Simulation summary

Crystal & Symmetry & Functional & Calculated smallest direct gap [eV] \\
\hline
Al₆Mg₄O₁₂S & I4̄3m & PBE0@PBE & 6.044 \\